1. YAuOS (space group Cmme): LDA (remark: doubtful: the gap is so narrow that the bands may be inverted) mean electron mass 1.25 electron masses
2. TlInPbBr2I2 (space group Cm): r²SCAN+rVV10 energy of formation -0.98 eV per atom
3. AuCu3 (space group Pmm2): PBEsol energy of formation 0.01 eV per atom [observed: AuCu3 (L12, Pm-3m): formation enthalpy = -26.8 kJ/mol]
4. Pd7Ti (space group Fm-3m, cubic): r²SCAN+rVV10 energy of formation -0.33 eV per atom
5. SrCa2S3 (space group P-3m1): PBEsol volume 23.8 Å³ per atom
6. Co2Ni3Ru3 (space group Immm, orthorhombic): LDA density of states within about 0.4 eV of the Fermi level 1.507 states/eV per atom, spin polarisation near the Fermi level -5.52 %, largest spin moment on one atom 1.017 μB
7. Ta3W2Ru (space group P4/mmm): HSE06 (remark: without LO-TO splitting) top optical phonon 228 cm⁻¹
8. Ir4PbSn7 (space group P-43m, cubic): r2SCAN volume 21.9 Å³ per atom